gaseous SnMe2(OMe)2, name: dimethoxodimethyltin
functional: ωB97M-V without VV10//ωB97X-D3(BJ)
μ_tot: 1.67 D